Simulation summary

r2SCAN+SOC gives n-type carriers in sulvanite-type Cu₃NbS₄ a Seebeck coefficient S at T = 600 K and doping concentration 1e+18 cm⁻³ of -709 μV K⁻¹, a Seebeck coefficient S at T = 600 K and doping concentration 1e+19 cm⁻³ of -510 μV K⁻¹, a Seebeck coefficient S at T = 600 K and doping concentration 1e+20 cm⁻³ of -314 μV K⁻¹ and a Seebeck coefficient S at T = 600 K and doping concentration 1e+21 cm⁻³ of -132 μV K⁻¹.
r2SCAN+SOC predicts that n-type carriers in Pr₂BiN [P4/nmm, No. 129] (remark: The undoped crystal's own electrons and holes change the coefficient by 10 μV/K or more up to 10²⁰ per cm³ at 300 K, up to 10²⁰ at 600 K and up to 10²¹ at 900 K, and the second set's often at heavier doping and lower temperature too. Those values, of which some even have their sign reversed, hang on the overlap, and on giving electrons and holes the same relaxation time. r2SCAN can close a real gap. In the DFT code and without spin-orbit coupling, HSE06 gives these bands no gap) has a Seebeck coefficient S at T = 600 K and doping concentration 1e+18 cm⁻³ of 1 μV K⁻¹, a Seebeck coefficient S at T = 600 K and doping concentration 1e+19 cm⁻³ of 0 μV K⁻¹, a Seebeck coefficient S at T = 600 K and doping concentration 1e+20 cm⁻³ of -9 μV K⁻¹ and a Seebeck coefficient S at T = 600 K and doping concentration 1e+21 cm⁻³ of -54 μV K⁻¹.
HSE06+SOC predicts that n-type carriers in LiH₂PO₄ [Pna2₁, No. 33] has a Seebeck coefficient S at T = 600 K and doping concentration 1e+18 cm⁻³ of -507 μV K⁻¹, a Seebeck coefficient S at T = 600 K and doping concentration 1e+19 cm⁻³ of -311 μV K⁻¹ and a Seebeck coefficient S at T = 600 K and doping concentration 1e+20 cm⁻³ of -134 μV K⁻¹.
r2SCAN+SOC gives n-type carriers in PrBi₂O₄I [P4/mmm, No. 123] a Seebeck coefficient S at T = 600 K and doping concentration 1e+18 cm⁻³ of -428 μV K⁻¹, a Seebeck coefficient S at T = 600 K and doping concentration 1e+19 cm⁻³ of -236 μV K⁻¹ and a Seebeck coefficient S at T = 600 K and doping concentration 1e+20 cm⁻³ of -83 μV K⁻¹.
r2SCAN+SOC predicts that valence-band holes in BaSnS₃ [Pnma, No. 62] (remark: The undoped crystal's own electrons and holes change the coefficient by 10 μV/K or more up to 10¹⁸ per cm³ at 900 K, and the second set's often at heavier doping and lower temperature too. Those values hang on the gap, and on giving electrons and holes the same relaxation time. r2SCAN usually makes a gap too narrow. HSE06 gives these bands a gap of 1.68 eV) has a Seebeck coefficient S at T = 600 K and doping concentration 1e+18 cm⁻³ of 692 μV K⁻¹, a Seebeck coefficient S at T = 600 K and doping concentration 1e+19 cm⁻³ of 494 μV K⁻¹, a Seebeck coefficient S at T = 600 K and doping concentration 1e+20 cm⁻³ of 296 μV K⁻¹ and a Seebeck coefficient S at T = 600 K and doping concentration 1e+21 cm⁻³ of 111 μV K⁻¹.
HSE06+SOC predicts that n-type carriers in MgAl₂S₄ [R-3m, No. 166] has a Seebeck coefficient S at T = 600 K and doping concentration 1e+18 cm⁻³ of -655 μV K⁻¹, a Seebeck coefficient S at T = 600 K and doping concentration 1e+19 cm⁻³ of -458 μV K⁻¹, a Seebeck coefficient S at T = 600 K and doping concentration 1e+20 cm⁻³ of -267 μV K⁻¹ and a Seebeck coefficient S at T = 600 K and doping concentration 1e+21 cm⁻³ of -106 μV K⁻¹.
r2SCAN+SOC predicts that n-type carriers in Cd₂GeAs₄ [Pnma, No. 62] (remark: The undoped crystal's own electrons and holes change the coefficient by 10 μV/K or more up to 10¹⁸ per cm³ at 600 K and up to 10¹⁹ at 900 K, and the second set's often at heavier doping and lower temperature too. Those values hang on the gap, and on giving electrons and holes the same relaxation time. r2SCAN usually makes a gap too narrow. HSE06 gives these bands a gap of 0.66 eV) has a Seebeck coefficient S at T = 600 K and doping concentration 1e+18 cm⁻³ of -386 μV K⁻¹, a Seebeck coefficient S at T = 600 K and doping concentration 1e+19 cm⁻³ of -282 μV K⁻¹, a Seebeck coefficient S at T = 600 K and doping concentration 1e+20 cm⁻³ of -152 μV K⁻¹ and a Seebeck coefficient S at T = 600 K and doping concentration 1e+21 cm⁻³ of -37 μV K⁻¹.
r2SCAN+SOC predicts that n-type carriers in TmBi₂O₄Cl [P4/mmm, No. 123] has a Seebeck coefficient S at T = 600 K and doping concentration 1e+18 cm⁻³ of -436 μV K⁻¹, a Seebeck coefficient S at T = 600 K and doping concentration 1e+19 cm⁻³ of -244 μV K⁻¹ and a Seebeck coefficient S at T = 600 K and doping concentration 1e+20 cm⁻³ of -89 μV K⁻¹.